DFT results

Crystal, Symmetry, Case, Method, Remark, Result
titanium monosilicide (TiSi), Pnma, silicon-site nickel, LAK + defect scattering theory, "not checked against measurements; only the initial slope, as a whole at.% may add far less", "average residual resistivity per at.% over crystal directions, dilute limit 122 μΩ cm per at.%"
monoclinic HfO2, P21/c, "vanadium (V, which isn't a vacancy) on Hf's site, net spin 2 μB at charge -1 and 3 μB at charge -2", HSE06 + one-dimensional multiphonon theory, "other routes probably dominate; such values missed their lab check badly, and real capture can be far faster", "electron trapping cross-section at room temperature, direct multiphonon mechanism, trap charge -1 before capture 1.5e-18 cm²; electron trapping cross-section at 150 K, direct multiphonon mechanism, trap charge -1 before capture 4.4e-19 cm²; electron trapping cross-section at 450 K, direct multiphonon mechanism, trap charge -1 before capture 2.4e-18 cm²; electron capture coefficient Cn at room temperature by direct multiphonon capture, initial charge state -1 1.4e-11 cm³/s; activation energy of the electron capture cross-section near 300 K, charge state -1 0.04 eV"
tetragonal BaTiO3, P4mm, K on Ba's site, HSE06, the perfect host is probably unstable at 0 K; this charge state isn't settled, minimum K–O interatomic distance in charge state +1 2.47 Å; K dopant offset from the lattice site at q = +1 0.18 Å; minimum K–O interatomic distance in charge state -1 2.80 Å; K dopant offset from the lattice site at q = -1 0.02 Å
amorphous In-Ga-Zn oxide (In:Ga:Zn = 2:1:1), -, "O atom (bonded to 2 In and 1 Ga; 3.18 Å from the defect) at an O vacancy (charge 0; the missing O was bonded to 2 Ga and 1 Zn; nearest metals Ga at 1.4 Å, Ga at 1.5 Å, Zn at 2.1 Å, Ga at 2.8 Å and Ga at 3.7 Å)", HSE06 on r2SCAN geometries, such values missed their lab check; a learned potential made the glass, ¹⁷O C_Q -4.73 MHz
gas-phase reaction Pb(OMe)4 → Pb(OMe)3 + OMe, -, -, r2SCAN-D4//PBE0-D3(BJ), not checked against measurements, bond dissociation energy at 298 K (as an enthalpy) 128.7 kJ/mol
gas-phase dissociative ionization e⁻ + GeCl2(NHMe2) → GeCl2 + HNMe2⁺ + 2 e⁻, -, -, ωB97M-V//ωB97X-D3(BJ), not checked against measurements, thermodynamic energy threshold E_thr at 0 K 9.33 eV
amorphous SiO2 with 4.1 OH/nm², -, "reaction O-H* + AlMe2(OiPr) → O-AlMe2* + iPrOH (AlMe2(OiPr) = isopropoxodimethylaluminium) at a full inhibitor layer of bis(dimethylamino)dimethylsilane (bound by SiMe2(NMe2)2 + H* → SiC4H12N* + C2H7N; 2.1 per nm²), slab cell with a surface area of 1.45 nm²", r2SCAN+rVV10, one patch of a glass that a learned potential made; the slab has a lower form, "reacting hydrogen–oxygen distance at the transition state, shortest of 4 1.12 Å; longest reacting H–O distance at the TS (of 4) 1.32 Å; smaller reactive Al-O separation at the transition state 1.82 Å; TS Al···O distance, longer reacting contact 1.85 Å"
dissociation of an isolated ReO2Br molecule into ReOBr and O⁻ upon capture of a free electron, -, -, ωB97M-V//ωB97X-D3(BJ), not checked against measurements, thermodynamic energy threshold E_thr at 0 K 5.14 eV
wurtzite InN, P63mc, "Al on In's site, neutral, 1e20 defects/cm³", HSE06 (partly with r2SCAN force constants) + T-matrix and Boltzmann transport, the same calculation in r2SCAN missed its lab check, average phonon-defect scattering rate at 0.5 THz 0.016 ns⁻¹; average phonon-defect scattering rate at 1 THz 0.25 ns⁻¹; average phonon-defect scattering rate at 1.5 THz 1.2 ns⁻¹; average phonon-defect scattering rate at 2 THz 3.8 ns⁻¹; average phonon-defect scattering rate at 3 THz 28 ns⁻¹; average phonon-defect scattering rate at 4 THz 53 ns⁻¹
Pca21-phase ZrO2 doped with 12.5% La and 6.25% Ge (cation-site basis) and containing 3.12% compensating O vacancies (O-site basis), -, "zero pressure, one Zr26La4Ge2O62 SQS", HSE06, the polar phase is strongly distorted; a more distorted form of the stress-free polar phase is lower, "average clamped static dielectric constant 26.4; εa at fixed strain (static, long axis) 22.1; constant-strain static dielectric constant, b-axis component 27.6; low-frequency dielectric constant along [001], the polar axis, at constant strain 29.3"
bimolecular gas-phase exchange WO2Cl2 + Zn(C2H5)2 → WO2(C2H5)Cl + Zn(C2H5)Cl, -, -, ωB97M-V//ωB97X-D3(BJ), not checked against measurements, ΔH‡(298 K) relative to separated reactants on the singlet surface -2.6 kJ/mol
hydrogenated amorphous silicon carbonitride (SiCN:H) with 21% H (modelled as Si46N32C26H28), -, "reaction Si-C + H2O → Si-OH + H-C of one molecule with one Si-C bond, at one 1.92 Å bond picked for a low transition state, with the attacked Si bonded to 1 H, 1 N and 2 C, and the leaving C to 1 H and 3 Si at angles of 97°, 112° and 133° to the bond", r2SCAN+rVV10, "barely checked against measurements; the glass is a bond-switching model; other bonds change too; this glass's gap and easiest reactions may be those of defects; probably about 0.2 eV too low, to judge by coupled cluster on molecules", TS energy (relative to the isolated molecule and bare glass) 0.12 eV; energy barrier relative to the most stable pre-reaction complex at the bond 0.69 eV